PBEsol+U+V predicts that FeTaO₄ (iron(III) tantalate) (I4₁md) (element: Fe) has a mean U by linear response of 6.31 eV, a mean V to the ligands by linear response of 1.18 eV and a d share of the valence-band top by PBEsol+U+V of 9 %.

PBEsol+U+V predicts that the copper iron chloride CuFeCl₄ (C2/c) (element: Cu) has a mean U by linear response of 8.06 eV, a mean V to the ligands by linear response of 0.14 eV and a d share of the valence-band top by PBEsol+U+V of 12 %.

PBEsol+U+V predicts that the potassium iron oxide KFe₃O₆ (C2/m) (element: Fe) has a mean U by linear response of 6.70 eV, a mean V to the ligands by linear response of 1.20 eV and a d share of the valence-band top by PBEsol+U+V of 16 %.

PBEsol+U+V predicts that KPdCrF6 (F-43m) (element: Pd) has a mean U by linear response of 6.00 eV, a mean V to the ligands by linear response of 1.41 eV and a d share of the valence-band top by PBEsol+U+V of 40 %.

PBEsol+U+V predicts that Ac2NiMnO6 (R-3) (element: Mn) has a mean U by linear response of 7.35 eV, a mean V to the ligands by linear response of 0.92 eV and a d share of the valence-band top by PBEsol+U+V of 8 %.

PBEsol+U+V gives K2CoPdF6 (P4/m) (element: Pd) a mean U by linear response of 5.92 eV, a mean V to the ligands by linear response of 1.35 eV and a d share of the valence-band top by PBEsol+U+V of 40 %.

PBEsol+U+V predicts that the potassium nickel manganese chloride K₂NiMnCl₆ (P2₁/c) (element: Ni) has a mean U by linear response of 6.77 eV, a mean V to the ligands by linear response of 0.35 eV and a d share of the valence-band top by PBEsol+U+V of 6 %.

PBEsol+U+V gives the sodium iron oxide Na₂FeO₃ (C2) (element: Fe) a mean U by linear response of 6.93 eV, a mean V to the ligands by linear response of 1.21 eV and a d share of the valence-band top by PBEsol+U+V of 11 %.